Computed values

low quartz (silica), Na_i, charge 0, spin 1/2, about C1 symmetry, nucleus: O with 2 Si at 1.60 to 1.72 Å and 1 Na at 2.18 Å, 1.72 Å from the atom with the most spin by HSE06 (remark: this charge is never the stable one) -> ¹⁷O principal hyperfine coupling constant (smallest in magnitude) -28.2 MHz, intermediate-magnitude principal value of the ¹⁷O hyperfine tensor -28.4 MHz, ¹⁷O principal hyperfine coupling constant (largest in magnitude) -35.9 MHz, core correction A1c to the ¹⁷O Fermi-contact hyperfine coupling 1.21 MHz
sapphire (alumina), N_i, charge 0, spin 1/2, about C1 symmetry, nucleus: O with 4 Al at 1.86 to 1.99 Å, 2.52 Å from the atom with the most spin by HSE06 -> ¹⁷O principal hyperfine coupling constant (smallest in magnitude) -2.71 MHz, intermediate-magnitude principal value of the ¹⁷O hyperfine tensor -2.75 MHz, ¹⁷O principal hyperfine coupling constant (largest in magnitude) -8.34 MHz, core correction A1c to the ¹⁷O Fermi-contact hyperfine coupling 1.18 MHz